CsIO₃ (caesium iodate) (I4̄3m) / r2SCAN+rVV10 / average electron effective mass: 0.61 m_0
Tl₄ZnCl₆ (Pmn2₁) / r2SCAN+rVV10 / density: 5.86 g/cm3 / ΔE vs. competing phases: 18 meV/atom / cohesive energy of the solid: 3.01 eV per atom
Na3NbSe4 (Pmn21) / r2SCAN+rVV10 / magnetic moment: 0.00 μB/atom
SrEr2Mg5 (P4/mmm) / DFT (r2SCAN) / density: 4.06 g/cm3 / total DOS at the Fermi energy: 0.72 per eV per atom
BeSiP₂ (I4̄2d) / DFT (r2SCAN) / electron DOS mass: 1.11 m_0 / electron effective mass in the lightest direction: 0.32 m_0 / maximum directional electron effective mass: 0.39 m_0 / energy separation to the next conduction band at the CBM: 0.76 eV / m*_DOS,h: 1.44 m_0 / hole effective mass in the lightest direction: 0.43 m_0
ThGeTe (I4/mmm) / DFT (r2SCAN) / magnetic moment: 0.00 μB/atom
Ca₆Ge₂Se₃S₅ (R3m) / DFT (r2SCAN) / average electron effective mass: 0.25 m_0
Be₄BN (I4₁/amd) / DFT (r2SCAN) / ΔE_f: -0.34 eV per atom
Ag₂SrSnSe₄ (I222) / r2SCAN+rVV10 / ΔE_f: -0.80 eV per atom
KTaF6 (P42/mcm) / DFT (r2SCAN) / high-frequency dielectric constant: 2.00 / wavenumber of the lowest optical phonon at the Γ point: -22 cm⁻¹ / ω_max(Γ) with LO–TO splitting: 693 cm⁻¹
Cd₂SI₂ (R3̄m) / r2SCAN+rVV10 / ΔE_f: -0.69 eV per atom
Li₆CuSi₂ (P3̄m1) / DFT (r2SCAN) / magnetic moment: 0.00 μB/atom